DFT results

| Compound | Symmetry | Case | Functional | Remark | Result |
|---|---|---|---|---|---|
| alpha-Al2O3 | R-3c | C on Al's site next to interstitial H, charge +1, spin 1/2, about C1 symmetry, nucleus: Al with 6 O at 1.82 to 2.22 Å, 3.23 Å from the atom with the most spin | PBEsol on HSE06 geometries | this charge is never the stable one | e²qQ/h of ²⁷Al 5.38 MHz; local spin population from Voronoi analysis 0.008 electrons |
| 2H-WSe2 | - | Ir_W | G0W0 from r2SCAN + r2SCAN+rVV10 relaxation energies | spin-orbit coupling matters here, and is left out; less sure for a partly filled d or f shell; not converged with the cell's size; not checked against measurements | donor level (1+/0) above Ev 0.60 eV; acceptor ionization energy (0/1-) 0.94 eV |
| H-decorated O vacancy near the interface of amorphous Al2O3 on amorphous InGaZn4O7 | - | 1.0 Å deep in a-InGaZn4O7, measured from interface 1 | HISS | one site in one model; a lower structure may be missing; the passivant doesn't stay bonded at the defect; includes a wider rearrangement of the stack; its depth differs with its charge; not checked against measurements | passivation reaction energy at the midgap Fermi level of amorphous InGaZn4O7, chemical potential set by H2 molecules (negative if exothermic) -1.29 eV |
| C-type Y2O3 | - | O_i, charge -1, spin 1/2, about C1 symmetry, nucleus: O with 4 Y at 2.23 to 2.30 Å, 2.71 Å from the atom with the most spin | HSE06 | this charge is never the stable one | p-projected spin magnetization within the atom's PAW sphere 0.039 electrons |
| gaseous Cu(thd) | - | name: (2,2,6,6-tetramethyl-3,5-heptanedionato)copper | ωB97M-V without VV10//ωB97X-D3(BJ) | - | μ_tot 0.27 D |
| reaction of the F⁻ anion with the silicon nitride model compound Si(NH2)3-NHSiF3 to break the Si–N bond under aqueous conditions | - | extra explicit waters: 3, etchant: 1 M, mechanism: associative | r2SCAN-D4/SMD//B3LYP-D4 | this method missed its lab check | G_rel of the reactant complex (RC) at 25 °C, with the infinitely separated reactants set to zero 18.1 kJ mol⁻¹; ΔG‡(TS1) vs. separated reactants (Si–F formation, 25 °C) 48.9 kJ mol⁻¹; Gibbs free energy of the intermediate (adduct) relative to the separated reactants at 25 °C 32.0 kJ mol⁻¹; Gibbs free energy of TS2 (Si–N bond cleavage) relative to the separated reactants at 25 °C 70.6 kJ mol⁻¹; ΔG(separated reactants → product complex) at 25 °C 7.8 kJ mol⁻¹ |
| aqueous species TiF3(H2O)3⁺ | - | octahedral, S = 0 | B3LYP-D4/C-PCM with 12 explicit outer waters | - | average first-shell Ti–F distance 1.801 Å; mean Ti–O(aqua) distance 2.077 Å; number of solute–outer water hydrogen bonds with the solute as donor 6; H-bond count with outer waters (solute as acceptor) 1 |
| dehydrated a-SiO2 (1.4 free OH nm⁻², strained and exposed Si) | - | reaction SnCl4 → SnCl3* + Cl*, cell footprint 1.45 nm² | rev-vdW-DF2//r2SCAN+rVV10 | r2SCAN+rVV10 missed its lab check on barriers; an unconfirmed saddle; one patch of a glass that a learned potential made; the slab has a lower form | barrier height measured from the adsorbed state 0.54 eV; ETS relative to the separated reactants -0.15 eV |
| amorphous phase of In-Ga-Zn-O with 1:2:1 cation stoichiometry | - | 12 O atoms (those within 4 Å of the defect) at an O vacancy (charge +2; the missing O was bonded to 1 Ga and 3 Zn; nearest metals Zn at 2.2 Å, Zn at 2.4 Å, Ga at 2.7 Å, Zn at 2.9 Å and In at 3.5 Å) | r²SCAN | not checked against measurements; a learned potential made the glass; without the cell's charged background, about 0.2 eV higher per unit of positive charge | mean initial-state ΔEB(O 1s) relative to the same atoms with no defect 0.11 eV |
| β-Ga2O3 | - | V_O–V_O pair, on O bonded to 3 Ga at 1.91 Å on average and O bonded to 4 Ga at 2.01 Å on average, magnetization 1 μB per cell at charge +3 and 0 μB per cell at charge +2, not the lowest-energy form at charge +2 | DD-r2SCAN | one charge is never the lowest (negative U); the pair isn't bound at some charges; such values missed their lab check | structural relaxation energy of the q = +3 state from the atomic positions of the q = +2 state 1.45 eV; Huang–Rhys factor in charge state +3, starting from the geometry of charge state +2 46; effective harmonic phonon energy of the q = +3 potential energy curve in the +3/+2 configuration coordinate diagram 27 meV; structural relaxation energy of the q = +2 state from the atomic positions of the q = +3 state 1.46 eV; Huang–Rhys factor in charge state +2, starting from the geometry of charge state +3 57; effective harmonic phonon energy of the q = +2 potential energy curve in the +3/+2 configuration coordinate diagram 22 meV |
| the reaction MoOF* → MoF* + O* on Mo(110) | - | - | rev-vdW-DF2 | this method puts whole depositions too far uphill | reaction energy with each species adsorbed separately -0.10 eV |
| bcc Ta | - | - | r2SCAN with spin–orbit coupling | not checked against measurements | AFS (sum of spin-up and spin-down) 70.1 Å⁻²; average Fermi velocity 6.73 ×10⁵ m/s; g(EF), electronic density of states per atom at the Fermi level 1.25 states/(eV atom) |
| silicon (100) surface, 2×1 dimer reconstruction, with one hydrogen atom on each dimer atom | - | reaction Si-H* + SiH3Cl → Si-Cl* + SiH4, cell footprint 1.18 nm² | HSE06-D3(BJ)//r2SCAN+rVV10 | r2SCAN+rVV10 missed its lab check on barriers | barrier height measured from the adsorbed state 1.72 eV; ETS relative to the separated reactants 1.33 eV |
| gas-phase reaction AlI → Al + I | - | - | a collision-limit estimate on ωB97M(2)//PBE0-D3(BJ) | not checked against measurements | log10(k∞,max/s⁻¹) at 200 °C -24.9; log10(k∞,max/s⁻¹) at 300 °C -17.9; log10(k∞,max/s⁻¹) at 400 °C -13.0 |
| the transition state of the gas-phase reaction RuO4 + SiH(OSiH3)3 → RuH(O)3(OSi(OSiH3)3) | - | singlet path; second reactant: a molecular model of a hydride; surface modeled: silica | ωB97X-D3(BJ) | - | modulus of the imaginary frequency ω‡ 214 cm⁻¹; length of the additional Ru-Si bond between the two reactants 2.82 Å; Ru–Si Mayer BO (additional inter-reactant bond) 0.21; sum of Hirshfeld atomic charges Σq over the fragment from reactant 1 0.10 e |
| gaseous HfCl3Br | - | name: bromotrichlorohafnium | PBE0-D3(BJ)//ωB97X-D3(BJ) | not checked against measurements | vertical ionization potential 11.00 eV; adiabatic IP 10.74 eV; vertical EA 0.65 eV; adiabatic electron affinity 1.17 eV; anion vertical electron detachment energy (VEDE) 2.29 eV |
| TiO2 in the amorphous state | - | reaction Ti-O + H2O → Ti-OH + H-O of one molecule with one Ti-O bond, for one 1.82 Å Ti–O bond selected for low product energy, attacked Ti coordinated by 5 O, leaving O by 2 Ti, Ti–O–Ti angle 146° | PBE0-D3(BJ) on r2SCAN+rVV10 geometries | not checked against measurements; a learned potential made the glass; other bonds change too; the search is unsure in glasses with a metal | E(pre-reaction complex) − E(empty glass) − E(free molecule) 0.25 eV |
| GaSb | No. 216 | interstitial He atom at a coherent twin interface on the (111) plane, rotation-type twin, total supercell charge 0 | HSE06 on r2SCAN geometries | not checked against measurements | E_seg at the most favorable fault site, negative for attraction to the fault -0.132 eV |
| reaction Ru(dmbd)(CO)3* → Ru(CH3C(CH)C(CH2)CH3)(CO)3* + H* on Ru(0001) precovered with 10.1 H per nm² | - | 1.59 nm² cell, dmbd: 2,3-dimethylbutadiene | optB88-vdW//rev-vdW-DF2 | the same calculation in rev-vdW-DF2 missed its lab check on clean surfaces' barriers; the search may have missed a lower arrangement of the layer | activation barrier relative to the adsorbed reactant 0.75 eV; saddle-point energy with respect to the gaseous reactant -2.29 eV |
| InGaZnO4 in the amorphous state | - | O atom (bonded to 1 Ga and 2 Zn; 3.42 Å from the defect) at interstitial H (charge -1; as a hydroxyl; nearest metals Ga at 2.2 Å, Zn at 2.4 Å, Ga at 2.4 Å, In at 2.9 Å and Ga at 3.0 Å) | LAK on r2SCAN geometries | such values missed their lab check; a learned potential made the glass; metals trap two of the electrons, and in HSE06 such forms are almost never as stable as charge +1; includes a lasting rearrangement of the glass | ¹⁷O quadrupole coupling constant (C_Q) 5.04 MHz |
| gas-phase reaction MoF6 + Si(NH2)(OSiH3)3 → Mo(NH2)F5 + SiF(OSiH3)3 | - | second reactant: a molecular model of an amino group on oxide; surface modeled: silicon oxynitride | r2SCAN-D4//ωB97X-D3(BJ) | not checked against measurements | ΔrH(298 K) -47.7 kJ mol⁻¹ |
| one Zn atom filling a monovacancy 3.1 Å beneath the W(100) surface | - | - | rev-vdW-DF2 | this method missed its lab check on pure metals | Zn_W defect formation energy with chemical potentials from solid Zn and solid W 1.13 eV; segregation energy relative to the equivalent site 4.6 Å below the surface (negative if this site is favored) -0.31 eV |
| an O vacancy near the interface of amorphous HfO2 on amorphous In3GaZn2O8 | - | 5.5 Å into the amorphous In3GaZn2O8 from interface 2, at a site bonded to 1 Ga + 1 In + 1 Zn | r²SCAN | one site in one model; shallow levels aren't counted; a nearby site is lower; a lower state of another sort isn't counted; a lower structure may be missing | stable charge state q for any EF in the a-In3GaZn2O8 gap 2 e |
| reaction N(CH3)2* → CH3NCH2* + H* on Si-terminated ZrSi2(021) (axes c < a < b) | - | - | r2SCAN+rVV10//rev-vdW-DF2 | the same calculation in rev-vdW-DF2 missed its lab check | activation barrier relative to the adsorbed reactant 1.40 eV |